Within PBEsol, LuNi4Ga [F-43m] is found to have a ρ(300 K) of 35.4 μΩ cm.
Au2In3 [P-3m1] was studied in PBEsol, where its ρ(300 K) equals 16.2 μΩ cm.
Within PBEsol, Y2ScAg [P4mm] is found to have a ρ(300 K) of 67.7 μΩ cm.
LaRh2Zn4 [I4/mmm] (same cell size and shape as LaRh2Cu4) was studied in r2SCAN, where its ρ(300 K) equals 25.3 μΩ cm.
BaSrZn4 [P6/mmm] was studied in r2SCAN, where its ρ(300 K) equals 39.1 μΩ cm.
ScPd5Al4 [P4/mmm] was studied in r2SCAN, where its ρ(300 K) equals 13.1 μΩ cm.
NbWVC3 [Cm] was studied in PBEsol, where its ρ(300 K) equals 49.9 μΩ cm.
Within PBEsol, cobalt aluminide [P4/mmm] is found to have a ρ(300 K) of 3.7 μΩ cm. As measured, CoAl (Pm-3m) has a resistivity of 16.6 μΩ cm.
Within PBEsol, AlB2-type hafnium diboride [P6/mmm] is found to have a ρ(300 K) of 4.7 μΩ cm. Measurements on it find a resistivity of 11 μΩ cm.
Within r2SCAN, Ta4V3 [P6/mmm] is found to have a ρ(300 K) of 62.4 μΩ cm.
Within r2SCAN, Sr2MgLi [P4mm] is found to have a ρ(300 K) of 18.4 μΩ cm.
Within r2SCAN, IrAl [Pm] is found to have a ρ(300 K) of 24.2 μΩ cm.
Mg3Rh2Au [Cmmm] (on the lattice of Mg3Rh2Ni) was studied in PBEsol, where its ρ(300 K) equals 4.0 μΩ cm.
ZrTaV2Ge2 [P4mm] was studied in PBEsol, where its ρ(300 K) equals 25.8 μΩ cm.
Zr3NbN4 [Pmm2] was studied in r2SCAN, where its ρ(300 K) equals 29.1 μΩ cm.
Within r2SCAN, Nb2CN [Pmma] is found to have a ρ(300 K) of 28.3 μΩ cm.